{"compound": "Sr2AgAuAsPO8", "space_group": "Amm2", "method": "DFT-PBEsol", "E_form [eV/atom]": -1.85}
{"compound": "CrRe3Fe2Al2", "space_group": "Fmmm", "method": "AM05", "remark": "doubtful: it includes the strain energy of another functional's geometry", "E_form [eV/atom]": -0.02}
{"compound": "VRh2Ga", "space_group": "Fm-3m", "method": "DFT-PBEsol", "E_form [eV/atom]": -0.49}
{"compound": "K2BiF6", "space_group": "P-3m1", "method": "DFT-PBEsol", "E_form [eV/atom]": -2.43}
{"compound": "TiZn2", "space_group": "P-3m1", "method": "PET-OMAD-S (machine-learned potential)", "E_form [eV/atom]": -0.18}
{"compound": "W2Pt", "space_group": "I4/mcm", "method": "hybrid DFT (HSE06)", "E_form [eV/atom]": 0.12}
{"compound": "Y3Sc3AuSi2", "space_group": "P-62m", "method": "DFT (r2SCAN)", "E_form [eV/atom]": -0.69}
{"compound": "BaAgAl2Si", "space_group": "Imm2", "method": "DFT (LDA)", "remark": "doubtful: it includes the strain energy of another functional's geometry", "E_form [eV/atom]": -0.33}
{"compound": "ZnHg2O3", "space_group": "Cc", "method": "PBEsol+D3(BJ)", "remark": "doubtful: it includes the strain energy of another functional's geometry", "E_form [eV/atom]": -0.64}
{"compound": "Cu2ZnGeS2Se2", "space_group": "Fmm2", "method": "r2SCAN+SOC", "E_form [eV/atom]": -0.50}
{"compound": "RuAlO4", "space_group": "P2_1/c", "method": "DFT (r2SCAN)", "remark": "doubtful", "E_form [eV/atom]": -1.96}
{"compound": "Sc3Pd2Zn3Si", "space_group": "P-62m", "method": "DFT (r2SCAN)", "E_form [eV/atom]": -0.67}